DFT results

PBEsol run on (010)-oriented baddeleyite-type hafnium oxide surface, t_film = 7.8 Å finished: average nearest-neighbour interatomic distance = 2.008 Å, distance between the top and bottom atomic planes of the slab = 6.748 Å, minimum atomic pair distance r_min = 1.913 Å
PBEsol run on (11-20)-oriented Hg2SSe surface (P3m1), t_film = 8.5 Å finished: average nearest-neighbour interatomic distance = 2.505 Å, distance between the top and bottom atomic planes of the slab = 6.990 Å, minimum atomic pair distance r_min = 2.464 Å